We ran HSE on C_{N} in Hf3GaN2 (P63/mmc, hexagonal) (site fraction 1/16) and found that its DOS near E_F (about ±0.4 eV) is 0.312 states/eV per atom.
We ran r2SCAN+D3(BJ) on Sb3Se4 (R-3m, rhombohedral) and found that its volume is 27 Å³ per atom.
When Ti5S4 (I4/m, tetragonal) is calculated with GGA-PBEsol, the DOS near E_F (about ±0.4 eV) is 0.731 states/eV per atom.
When SnSTe (P21/m, monoclinic) is calculated with HSEsol, the DOS near E_F (about ±0.4 eV) is 0.188 states/eV per atom.
We ran r²SCAN on S_{Te} in CsLaTe2 (R-3m, rhombohedral) (site fraction 1/14) and found that its energy of substitution is -0.7 eV.
We ran r²SCAN on Sn substituting for In in La3In4Ge (I4/mcm) (1 in 16) (remark: doubtful: the cells may differ in a second way, such as a distortion that only some of them made, so their differences needn't come from the stated change) and found that its avg. dopant–NN distance (9 neighbors) is 3.291 Å.
We ran r²SCAN on the (0 0 1) surface plane of Rh2Ni3 (Immm, orthorhombic) (12.8 Å slab) and found that its E_surf is 2.2 J/m2.
When Sc2SiSe (R-3m, rhombohedral) is calculated with HSE12s, the calculated band gap is 0.0 eV.
We ran SevenNet-l3i5 (machine-learned potential) on Co_{Cu} (site 2 of 2) in enargite-type Cu3PSe4 (site fraction 1/12) and found that its energy of substitution is 0.4 eV.
We ran HSE on the (10-11) surface plane of MgHfO3 (R-3, rhombohedral) (8.7 Å slab) and found that its calculated min. direct gap is 5.346 eV.
When Sc2Zr2Ag (I4/mmm, tetragonal) is calculated with DFT-LDA (remark: doubtful: it includes the strain energy of another functional's geometry), the enthalpy of formation is -0.1 eV per atom.
When V_{Sn}[0] (next to 6 In and 6 Sn) in In4Sn5 (I4/mmm, tetragonal) (supercell of 27 atoms) is calculated with GGA-PBEsol, the DOS near E_F (about ±0.4 eV) is 0.485 states/eV per atom.
We ran HSE on Co2ZnAl3 (P4/mmm) and found that its DOS near E_F (about ±0.2 eV) is 0.196 states/eV per atom, its spin polarisation of the electronic states near the Fermi level is 6.17 % and its largest local spin magnetic moment μ_spin is 1.015 Bohr magnetons.
We ran HSE on the (11-20) surface plane of FePd3 (R-3m, rhombohedral) (6.8 Å slab) (remark: doubtful: it includes the strain energy of another functional's geometry) and found that its E_surf is 1.5 J/m2.
We ran r2SCAN+D3(BJ) on ZrSnSe4 (Pmn21, orthorhombic) and found that its enthalpy of formation is -0.9 eV per atom.
We ran r²SCAN on Sr_{In} in InTe (Fm-3m, cubic) (site fraction 1/16) and found that its DOS near E_F (about ±0.4 eV) is 0.438 states/eV per atom.
When Na_{Si} in orthorhombic BeSiN2 (Pna21, orthorhombic) (site fraction 1/8) is calculated with SevenNet-l3i5 (machine-learned potential), the energy of substitution is 9.6 eV.
When PtS2O8 (C2/m) is calculated with HSE06+D3(BJ), the calculated widest gap in the density of states around E_F is 3.633 eV and the calculated gap between the highest occupied and lowest unoccupied levels is 3.633 eV.
We ran GGA-PBEsol on a slab cut parallel to the (0001) plane of Ge3N4 (thickness ≈ 8 Å) and found that its calculated band gap is 0.8 eV.
We ran N12 on CaCu4Zn2 (I4/mmm, tetragonal) and found that its DOS near E_F (about ±0.4 eV) is 0.362 states/eV per atom.
We ran GGA-PBEsol on Sc4RhCo2Zn (R-3m, rhombohedral) and found that its DOS near E_F (about ±0.4 eV) is 0.582 states/eV per atom, its largest local spin magnetic moment μ_spin is 0.000 Bohr magnetons and its spin polarisation of the electronic states near the Fermi level is 1.93 %.
When a neutral Te vacancy in In4TeS3 (Pm) (32-atom cell) is calculated with HSE, the calculated widest gap in the density of states around E_F is 1.710 eV and the calculated gap between the highest occupied and lowest unoccupied levels is 1.710 eV.
We ran DFT-LDA on Ta_{Mg} in karrooite (MgTi2O5) (site fraction 1/6) (remark: doubtful) and found that its net spin magnetisation per cell is 0.049 Bohr magnetons and its largest local spin magnetic moment μ_spin is 0.016 Bohr magnetons.
When Mg3Sc4Rh (P4/mmm, tetragonal) is calculated with HSE, the calculated band gap is 0.0 eV.
We ran BEEF-vdW on Ti6MoNi (I4/mmm, tetragonal) and found that its DOS near E_F (about ±0.4 eV) is 1.425 states/eV per atom.
We ran DFT-LDA on Pt substituting for Ir in V2MoIr (Fm-3m) (1 in 8) and found that its DOS near E_F (about ±0.4 eV) is 1.205 states/eV per atom.
When the (1 0 1) surface plane of Rb2TeO2F4 (I4/m, tetragonal) (15.3 Å slab) is calculated with HISS+SOC, the calculated band gap is 6.4 eV.
When Bi2AsSe (R-3m) is calculated with HSE, the calculated band gap is 0.0 eV.
We ran BEEF-vdW on a neutral Nb-on-Ni antisite (site 5 of 5) in NbCrNi14 (P4/mmm) (32-atom cell) (remark: doubtful) and found that its net spin magnetisation per cell is 4.683 Bohr magnetons.
When Y2Ru3Cu (R-3m, rhombohedral) is calculated with r²SCAN, the DOS near E_F (about ±0.4 eV) is 0.919 states/eV per atom.
We ran r²SCAN on the (11-20) surface plane of Si5C3 (P3m1, trigonal) (6.3 Å slab) and found that its CBM depth below vacuum is 4.7 eV.
When the (10-10) surface of Ba2SrS3 (P-3m1) (11.4 Å film) is calculated with HLE17, the ionization potential is 4.5 eV.